When Zn3CuNb2(10-10) (space group #194) (4.3-Å-thick slab) is calculated with BEEF-vdW, the density of states within about 0.2 eV of the Fermi level is 0.688 states/eV per atom.
We ran PBEsol on Cu4NaS4 (space group #164) and found that its volume is 16.4 Å³ per atom.
We ran rVV10 on a 2D sheet of AgP2VS6 (space group #13) (1L) (remark: not the ground state) and found that its ionization potential is 5.73 eV.
When Hf substituting for Zr in Zr3Au3Cu2 (space group P-62m) (1 in 9) is calculated with rev-vdW-DF2 (remark: doubtful: it includes the strain energy of another functional's geometry), the substitution energy is 0.02 eV.
We ran PET-MAD-S 1.6 (machine-learned potential) on GaCu3Ca2 (space group #194) and found that its elastic constant C44 is 23.95 GPa, its Poisson's ratio (Hill average) is 0.309, its longitudinal speed of sound in a polycrystal is 4.314 km/s, its transverse speed of sound in a polycrystal is 2.269 km/s and its elastic Debye temperature is 289.6 K.
When W replacing Ta in AlB2-type tantalum diboride (space group #191) (substitution level 1/8) is calculated with optB88-vdW, the density of states within about 0.4 eV of the Fermi level is 0.323 states/eV per atom.
When Hf substituting for W (next to 11 Pd and 1 W) in W3Pd13 (space group Amm2) (1 in 6) is calculated with TM (remark: doubtful: it includes the strain energy of another functional's geometry), the substitution energy is -2.69 eV.
We ran LDA on BSi2P (space group I-42d) (remark: doubtful: it includes the strain energy of another functional's geometry) and found that its energy of formation is -0.18 eV per atom.
We ran HSE06 on Nb replacing W in a sheet of MoWTe4 (substitution level 1/6) and found that its calculated widest gap near the Fermi level is 1.272 eV and its calculated gap between filled and empty levels is 0.000 eV.
We ran HSE06 on neutral Sb on the Tl site (site 1 of 2) in TlSbSe2 (space group #1) (calculated in a cell of 32 atoms) and found that its calculated widest gap near the Fermi level is 0.442 eV and its calculated gap between filled and empty levels is 0.000 eV. As measured, undoped TlSbSe2 (monoclinic, P21) has a band gap of 0.82 eV (single crystal).
When UBi2O6 (space group P-3m1) is calculated with HSE06, the calculated band gap is 2.91 eV.
When CrV2Ti(110) (space group #123) (6.2-Å-thick slab) is calculated with PBEsol, the density of states within about 0.2 eV of the Fermi level is 1.370 states/eV per atom.
When SnAl5Ca2Sr3 (space group #187) is calculated with PBEsol, the density of states within about 0.4 eV of the Fermi level is 0.420 states/eV per atom.
We ran mTASK on NaCl-type plutonium antimonide(001) (6.1-Å-thick slab) and found that its calculated band gap is 0.00 eV.
When NiPd3Sb8 (space group #148) is calculated with SevenNet-0 (machine-learned potential) (remark: without LO-TO splitting), the top optical phonon is 159 cm⁻¹.
We ran HSE06+D3(BJ) on a 2D sheet of BiTeSe4 (space group #10) (4 layers thick) and found that its density of states within about 0.2 eV of the Fermi level is 0.452 states/eV per atom.
When Cu3GeO4(110) (space group #31) (8.3-Å-thick slab) is calculated with r2SCAN, the work function is 5.31 eV.
When Ca3BaSr2N2Sb2 (space group #69) is calculated with HSE06, the calculated band gap is 0.74 eV.
When HfGa2CdO6(10-10) (space group #164) (5.9-Å-thick slab) is calculated with PBEsol, the surface energy is 0.61 J/m².
We ran HSE06 on Zr4Mg5(110) (space group #139) (13.9-Å-thick slab) (remark: doubtful: it includes the strain energy of another functional's geometry) and found that its surface energy is 1.94 J/m².
We ran PBEsol on Pd substituting for Nb in NbS (space group P3m1) (1 in 18) and found that its density of states within about 0.4 eV of the Fermi level is 0.528 states/eV per atom.
When a 2D sheet of Mo5S7SeTe2 (space group #8) (1L) is calculated with rev-vdW-DF2 (remark: doubtful), the electron affinity is 4.10 eV.
When InPd2Mn(110) (space group #225) (8.9-Å-thick slab) is calculated with r2SCAN, the net moment is 1.15 μB per atom.
We ran r2SCAN+rVV10 on Mo3TiS2Se6 (space group #156) and found that its lattice constant a is 3.310 Å and its lattice constant c is 25.67 Å.
When Ir2B3 (space group #194) is calculated with LDA, the density of states within about 0.2 eV of the Fermi level is 0.228 states/eV per atom.
We ran PBEsol on a neutral P self-interstitial in V2MgP2O10 (space group #12) (calculated in a cell of 30 atoms) (remark: doubtful) and found that its largest spin moment on one atom is 1.847 μB.
We ran PBEsol on AuCs2H5(100) (space group #107) (6.2-Å-thick slab) and found that its electron affinity is 1.29 eV.
When Au replacing Ag in silver gallium ditelluride (AgGaTe2) (space group #122) (substitution level 1/8) is calculated with MACE-MPA-0 (machine-learned potential), the substitution energy is 0.24 eV.
When In2Ir(101) (space group #140) (6.4-Å-thick slab) is calculated with PET-OMat-S (machine-learned potential), the surface energy is 0.70 J/m².
When Pt replacing Ni in SnNi6Y12 (space group #204) (substitution level 1/12) is calculated with r2SCAN+rVV10, the substitution energy is -1.81 eV.
When ZrHf6N7 (space group #12) is calculated with TM, the density of states within about 0.4 eV of the Fermi level is 0.312 states/eV per atom.
When Ag2ClI (space group I-42d) is calculated with GFN1-xTB (tight binding), the volume is 31.7 Å³ per atom.